DFT results

- diamond cubic Si, Se–Pt defect pair (Se_Si–Pt_Si), energetically preferred configuration in each charge state: DD-r²SCAN relaxation volume for q = +2, E_F at the VBM 2.8 Å³, ΔV_rel (q = +2, E_F = E_C) -2.7 Å³, dE_f/dε_∥ ((001) biaxial strain, tension positive, charge state +2, E_F = E_VBM) -22 meV/%, strain derivative of the defect formation energy for uniaxial stress along [110] (tensile strain positive), charge state +2, E_F at the VBM, minimum over defect orientations -73 meV/%, upper limit over orientations of the formation energy vs. tensile strain slope, uniaxial stress along [110], charge +2, Fermi energy at the valence band edge 52 meV/%
- amorphous indium zinc oxide with an atomic In:Zn ratio of 1:2, 14 O atoms (those within 4 Å of the defect) at an O vacancy holding one H (charge -1; as H on metal; the missing O was bonded to 1 In and 3 Zn; nearest metals Zn at 1.9 Å, Zn at 2.1 Å, In at 2.3 Å, Zn at 2.4 Å and Zn at 2.8 Å): DFT-r2SCAN (remark: not checked against measurements; a learned potential made the glass; it may ionize in a larger cell; metals trap two of the electrons, and in HSE06 such forms are almost never as stable as charge +1; without the cell's charged background, about 0.2 eV higher per unit of positive charge) mean initial-state O 1s core-level shift (CLS) in binding energy vs. the same atoms without the defect -0.10 eV
- a single Bi adatom at an A step (with a square microfacet) of Cu(111): DFT-PBEsol (remark: the same calculation in r2SCAN+rVV10 missed its lab check on metal adatoms) adsorption energy of the adatom attached to the step from the lower terrace, free-atom reference (negative = bound) -4.175 eV
- Al(CH3)2/CoAl(110) adsorption system (Al/Co-terminated, 3.3 PF3/nm² preadsorbed), surface cell area 0.91 nm²: RPBE//rev-vdW-DF2 (remark: the same calculation in rev-vdW-DF2 missed its lab check on clean surfaces; an adsorbed state may be short-lived) formation energy w.r.t. Al(s) + CH4(g) + H2(g) 1.09 eV, coverage-induced change in adsorption energy from the clean surface (positive if weaker) 0.53 eV
- short-circuited capacitor of tetragonal P4mm PbTiO3(001) with Ni-terminated NiAl(001) electrodes, 16 cation planes thick, ending in TiO2 below and PbO above, CsCl-type NiAl strained to fit the film, abrupt single-domain model, polarized away from the top interface, planes counted from the interface that the polarization points away from: r²SCAN+rVV10 (remark: not checked against measurements) polar cation–anion off-centring along the film normal in cation layer 7 0.27 Å, polar cation–anion off-centring along the film normal in cation layer 8 0.22 Å, polar cation–anion off-centring along the film normal in cation layer 9 0.27 Å, polar cation–anion off-centring along the film normal in cation layer 10 0.22 Å, polar cation–anion off-centring along the film normal in cation layer 11 0.27 Å, polar cation–anion off-centring along the film normal in cation layer 12 0.22 Å
- SiCH3(ads) + H(ads) → CH4(ads) + Si(ads) on Si-terminated HfSi(210) (axes b < c < a): RPBE//rev-vdW-DF2 (remark: not checked against measurements) ΔE of reaction with adsorbates at infinite separation -0.48 eV
- interstitial hydrogen in amorphous indium silicon zinc oxide (In:Si:Zn = 3:1:2), realization no. 5 of the 145-atom cell: HSE06 (relaxed in HSE06) + transition-state theory with r²SCAN prefactors (remark: a learned potential made the glass; the activation energy is too high, to judge by measurements on In-Ga-Zn oxides; the highest saddle's energy is only estimated) log10 D (cm²/s) at 100 °C, E_F at the CBM, with trapping in charge state -1 -17.1, log10 D (cm²/s) at 200 °C, E_F at the CBM, with trapping in charge state -1 -13.8, log10 D (cm²/s) at 300 °C, E_F at the CBM, with trapping in charge state -1 -11.6, log10 D (cm²/s) at 400 °C, E_F at the CBM, with trapping in charge state -1 -10.1
- an interstitial O2 molecule in amorphous In-Ga-Zn oxide (In:Ga:Zn = 5:1:3), at a site beside a void where it rests at charge 0 as a triplet O2 molecule, with O bonded to Zn at 2.18 Å, Zn at 2.28 Å, and O bonded to In at 2.60 Å, Fermi level at the conduction band minimum, against O2 gas: DD-PBE0 (remark: a learned potential made the glass; not checked against measurements, and a related check on crystals missed; without dispersion; one site in one model) formation energy at charge -1 0.15 eV, formation energy at charge -2 -0.37 eV